DFT results

GGA-PBE predicts that Li$_5$Ni$_3$N$_3$ in P$\bar{6}$2m (wavelength: 633, thickness: 10) has a smallest principal plasma frequency ħω_p of 1.19 eV, a photon-energy span of the optically clear window above the lowest-lying plasmon mode of 0.27 eV, a reflectance R at λ = 633 nm of 47 %, a negative of the ratio of the real to the imaginary part of the permittivity at 633 nm of 0.29, a color coordinate L* of 74 and a redness (a*) of -1.

GGA-PBEsol gives LiWO$_3$ in R3c (wavelength: 633, thickness: 200) a smallest principal plasma frequency ħω_p of 4.58 eV, a photon-energy span of the optically clear window above the lowest-lying plasmon mode of 1.50 eV, a reflectance R at λ = 633 nm of 52 %, a negative of the ratio of the real to the imaginary part of the permittivity at 633 nm of 1.57, a color coordinate L* of 55 and a redness (a*) of 28.

r²SCAN gives MoRh$_2$Al$_2$Ge$_3$ in P$\bar{1}$ (wavelength: 633, thickness: 10) a smallest principal plasma frequency ħω_p of 1.36 eV, a reflectance R at λ = 633 nm of 44 %, a negative of the ratio of the real to the imaginary part of the permittivity at 633 nm of 0.00, a color coordinate L* of 72, a redness (a*) of 0.00 and a CIELAB yellow-blue coordinate b* of -1.

GGA-PBE predicts that SrCdAl in Imma (wavelength: 300, thickness: 10) has a smallest principal plasma frequency ħω_p of 4.58 eV, a reflectance R at λ = 300 nm of 58 %, a negative of the ratio of the real to the imaginary part of the permittivity at 300 nm of 0.73, a color coordinate L* of 84, a redness (a*) of 0.00 and a CIELAB yellow-blue coordinate b* of 10.

GGA-PBEsol predicts that Li$_2$PtSn in F$\bar{4}$3m (wavelength: 633, thickness: 10) has a smallest principal plasma frequency ħω_p of 7.23 eV, a median-to-maximum ratio of the plasma frequencies along the three principal axes of 1, a reflectance R at λ = 633 nm of 86 %, a negative of the ratio of the real to the imaginary part of the permittivity at 633 nm of 3.68, a color coordinate L* of 86 and a redness (a*) of 1.

r²SCAN gives strontium subnitride in R$\bar{3}$m a smallest principal plasma frequency ħω_p of 0.95 eV, a solar absorptivity of a planar surface of 69 % and a visible light transmittance of a film 200 nm thick of 2 %.

r²SCAN gives NaLi$_2$Ge in Fm$\bar{3}$m a smallest principal plasma frequency ħω_p of 4.93 eV, a solar absorptivity of a planar surface of 43 %, a negative of the ratio of the real to the imaginary part of the permittivity at 633 nm of 1.07, a reflectance R at λ = 633 nm of 49 %, a visible light transmittance of a film 10 nm thick of 88 % and a polarization contrast in reflectance at 633 nm of 0 points.

r²SCAN predicts that titanium(III) oxyfluoride in Pmmn has a smallest principal plasma frequency ħω_p of 0.54 eV, a solar absorptivity of a planar surface of 50 %, a negative of the ratio of the real to the imaginary part of the permittivity at 633 nm of 0.38, a reflectance R at λ = 633 nm of 57 %, a visible light transmittance of a film 10 nm thick of 71 % and a polarization contrast in reflectance at 633 nm of 63 points.

r²SCAN gives NaCd$_3$Sn in I4/mmm (wavelength: 1550, thickness: 10) a smallest principal plasma frequency ħω_p of 2.20 eV, a median-to-maximum ratio of the plasma frequencies along the three principal axes of 1, a reflectance R at λ = 1550 nm of 67 %, a negative of the ratio of the real to the imaginary part of the permittivity at 1550 nm of 0.07, a color coordinate L* of 84 and a redness (a*) of 0.00.

GGA-PBEsol gives Zr2InC MAX phase in P63/mmc (wavelength: 450, thickness: 10) a smallest principal plasma frequency ħω_p of 1.84 eV, a reflectance R at λ = 450 nm of 46 %, a negative of the ratio of the real to the imaginary part of the permittivity at 450 nm of 0.00, a color coordinate L* of 77, a redness (a*) of 0.00 and a CIELAB yellow-blue coordinate b* of 5.

r²SCAN predicts that NaMo$_2$S$_4$ in C2/m has a smallest principal plasma frequency ħω_p of 0.31 eV, a solar absorptivity of a planar surface of 69 %, a negative of the ratio of the real to the imaginary part of the permittivity at 633 nm of 0.00, a reflectance R at λ = 633 nm of 31 %, a visible light transmittance of a film 10 nm thick of 49 % and a polarization contrast in reflectance at 633 nm of 14 points.

r²SCAN gives Ru$_2$Al$_3$ in I4/mmm a smallest principal plasma frequency ħω_p of 3.05 eV, a solar absorptivity of a planar surface of 53 %, a negative of the ratio of the real to the imaginary part of the permittivity at 800 nm of 0.00, a reflectance R at λ = 800 nm of 34 % and a visible light transmittance of a film 10 nm thick of 32 %.

r²SCAN+rVV10 predicts that Sr$_2$Pd$_2$GeP in P$\bar{6}$m2 has a smallest principal plasma frequency ħω_p of 0.56 eV, a solar absorptivity of a planar surface of 42 %, a negative of the ratio of the real to the imaginary part of the permittivity at 633 nm of 0.40 and a reflectance R at λ = 633 nm of 57 %.

GGA-PBEsol predicts that CaPdGe$_3$ in I4mm (wavelength: 633, thickness: 10) has a smallest principal plasma frequency ħω_p of 4.20 eV, a reflectance R at λ = 633 nm of 52 %, a negative of the ratio of the real to the imaginary part of the permittivity at 633 nm of 0.00, a color coordinate L* of 78, a redness (a*) of 1 and a CIELAB yellow-blue coordinate b* of -7.

GGA-PBE predicts that CaIn$_4$Sn$_3$ in P4/mmm (wavelength: 532, thickness: 10) has a smallest principal plasma frequency ħω_p of 6.25 eV, a reflectance R at λ = 532 nm of 83 %, a negative of the ratio of the real to the imaginary part of the permittivity at 532 nm of 1.81, a color coordinate L* of 93, a redness (a*) of 0.00 and a CIELAB yellow-blue coordinate b* of 1.

GGA-PBEsol predicts that SrAl6Si4 in R-3c (wavelength: 350, thickness: 10) has a smallest principal plasma frequency ħω_p of 4.27 eV, a median-to-maximum ratio of the plasma frequencies along the three principal axes of 0.84, a reflectance R at λ = 350 nm of 78 %, a negative of the ratio of the real to the imaginary part of the permittivity at 350 nm of 1.65, a color coordinate L* of 92 and a redness (a*) of 0.00.

GGA-PBEsol gives NiAs-type PtSb in P6$_3$/mmc (wavelength: 1064, thickness: 10) a smallest principal plasma frequency ħω_p of 6.36 eV, a median-to-maximum ratio of the plasma frequencies along the three principal axes of 1, a reflectance R at λ = 1064 nm of 76 %, a negative of the ratio of the real to the imaginary part of the permittivity at 1064 nm of 0.59, a color coordinate L* of 86 and a redness (a*) of -3.

r²SCAN predicts that Pd$_2$AsTe$_3$Se$_3$ in R3 (wavelength: 633, thickness: 10) has a smallest principal plasma frequency ħω_p of 4.61 eV, a median-to-maximum ratio of the plasma frequencies along the three principal axes of 1, a reflectance R at λ = 633 nm of 79 %, a negative of the ratio of the real to the imaginary part of the permittivity at 633 nm of 1.04, a color coordinate L* of 91 and a redness (a*) of -2.

r²SCAN+rVV10 gives LiCa$_2$CuSb$_4$ in P$\bar{4}$m2 a smallest principal plasma frequency ħω_p of 2.55 eV, a solar absorptivity of a planar surface of 36 %, a negative of the ratio of the real to the imaginary part of the permittivity at 633 nm of 1.38, a reflectance R at λ = 633 nm of 63 %, a visible light transmittance of a film 10 nm thick of 65 % and a polarization contrast in reflectance at 633 nm of 56 points.

GGA-PBE gives TiV$_2$C in I4/mmm (wavelength: 450, thickness: 10) a smallest principal plasma frequency ħω_p of 4.05 eV, a reflectance R at λ = 450 nm of 59 %, a negative of the ratio of the real to the imaginary part of the permittivity at 450 nm of 0.00, a color coordinate L* of 75, a redness (a*) of 4 and a CIELAB yellow-blue coordinate b* of -9.

r²SCAN+rVV10 predicts that ZrBr$_2$Cl in Cmcm (wavelength: 633, thickness: 10) has a smallest principal plasma frequency ħω_p of 0.25 eV, a photon energy at which transitions between bands give an ε2 of 1 of 3.97 eV, a photon-energy span of the optically clear window above the lowest-lying plasmon mode of 2.69 eV, a negative of the ratio of the real to the imaginary part of the permittivity at 633 nm of 0.00 and a photon-energy span of the hyperbolic band of 1.80 eV.

r²SCAN predicts that Sc$_2$TiN$_3$ in P$\bar{3}$m1 has a smallest principal plasma frequency ħω_p of 2.97 eV, a solar absorptivity of a planar surface of 56 %, a negative of the ratio of the real to the imaginary part of the permittivity at 633 nm of 0.00, a reflectance R at λ = 633 nm of 19 %, a visible light transmittance of a film 10 nm thick of 67 % and a polarization contrast in reflectance at 633 nm of 10 points.

r²SCAN gives magnesium silver antimonide in F$\bar{4}$3m a smallest principal plasma frequency ħω_p of 2.48 eV, a solar absorptivity of a planar surface of 57 %, a negative of the ratio of the real to the imaginary part of the permittivity at 300 nm of 0.62, a reflectance R at λ = 300 nm of 61 % and a visible light transmittance of a film 10 nm thick of 27 %.

GGA-PBE gives LiMg$_2$Sn$_2$ in I4/mmm (wavelength: 300, thickness: 10) a smallest principal plasma frequency ħω_p of 5.60 eV, a reflectance R at λ = 300 nm of 81 %, a negative of the ratio of the real to the imaginary part of the permittivity at 300 nm of 2.66, a color coordinate L* of 88, a redness (a*) of -4 and a CIELAB yellow-blue coordinate b* of 1.